DFT results

With r2SCAN, we obtain for AlIrOs3Si3 [R-3m] a magnetization M of 0.00 μB per atom.
Calculations on V8Ru3Pd [P4/mmm] with r2SCAN yield a magnetization M of 0.22 μB per atom.
With r2SCAN+rVV10, we obtain for CaLu2Te4 [R-3m] a magnetization M of 0.00 μB per atom.
Calculations on Co2Ga2Ta3 [I4/mmm] with r2SCAN (remark: the magnetic order is undecided) yield a magnetization M of 0.00 μB per atom.
With r2SCAN+D4, we obtain for Br4Nb3Te2 [P-1] a magnetization M of 0.00 μB per atom.
With r2SCAN, we obtain for Bi4Ca4NbS8Y7 [P3m1] (remark: the magnetic order is undecided) a magnetization M of 0.10 μB per atom.
With HSE06, we obtain for CaIn15NiO48Y15 [P1] a magnetization M of 0.00 μB per atom.
Calculations on Ca5Rb2Sr2 [Cmcm] with r2SCAN+rVV10 yield a magnetization M of 0.05 μB per atom.
Calculations on I2PbTb2 [P-3m1] with r2SCAN+rVV10 (remark: 4f moments left out) yield a magnetization M of 0.00 μB per atom.
With r2SCAN, we obtain for Mg18O23Ti6 [Pmmm] a magnetization M of 0.00 μB per atom.
With revTPSS, we obtain for AlNbRh2 [I4/mmm] a magnetization M of 0.00 μB per atom.
Calculations on As2O5Ti [C2] with HSE06 yield a magnetization M of 0.00 μB per atom.
With optB86b-vdW, we obtain for F2Ga6IO14Sb [C2/m] a magnetization M of 0.00 μB per atom.
Calculations on Al3MoO6 [R-3] with r2SCAN+U yield a magnetization M of 0.00 μB per atom.
With r2SCAN, we obtain for Mn5Si [C2/m] a magnetization M of 0.00 μB per atom.
Calculations on In2RbTe4 [C2/m] with r2SCAN+rVV10 yield a magnetization M of 0.00 μB per atom.
Calculations on CsMo2N10Ta7 [P-6m2] with r2SCAN+rVV10 yield a magnetization M of 0.00 μB per atom.
Calculations on CdLi2Se4Sn [I-42m] with r2SCAN+rVV10 yield a magnetization M of 0.00 μB per atom.
With r2SCAN, we obtain for Cs2F9NaO3Rb2SnW [R3m] a magnetization M of 0.00 μB per atom.
With r2SCAN+rVV10, we obtain for Ba3S2Te [P-3m1] a magnetization M of 0.00 μB per atom.
Calculations on Bi14RuO24 [I-4] with r2SCAN (remark: the magnetic order is undecided) yield a magnetization M of 0.05 μB per atom.
With r2SCAN+rVV10, we obtain for Al2As3In [I-4m2] a magnetization M of 0.00 μB per atom.
With r2SCAN, we obtain for Cs2La6Ge5Se7 [P1] a magnetization M of 0.00 μB per atom.
Calculations on strontium metatantalate [P-31m] with r2SCANh yield a magnetization M of 0.00 μB per atom.
Calculations on BiRuS [Pc] with r2SCAN yield a magnetization M of 0.00 μB per atom.
With r2SCAN, we obtain for CuLa2Pd6 [Fm-3m] a magnetization M of 0.00 μB per atom.
Calculations on Ag13Ge17Ni48 [P3] with r2SCAN (remark: the magnetic order is undecided) yield a magnetization M of 0.02 μB per atom.
With r2SCAN+rVV10, we obtain for diindium pentatelluride [I4/m] a magnetization M of 0.00 μB per atom.
Calculations on Ba2Be2Al2O7 [P312] with r2SCAN yield a magnetization M of 0.00 μB per atom.
Calculations on BeCo3Si2 [Cmmm] with r2SCAN yield a magnetization M of 0.25 μB per atom.
With r2SCAN, we obtain for PdTa6Te [Cmcm] a magnetization M of 0.00 μB per atom.
With r2SCAN+rVV10, we obtain for Ag2GeSe4Sr [I222] a magnetization M of 0.00 μB per atom.